First-principles data

[PBEsol] In3GaAsPSb2 in Cm, -0.5% biaxial strain in the (001) plane: theoretical E_gap = 0.00 eV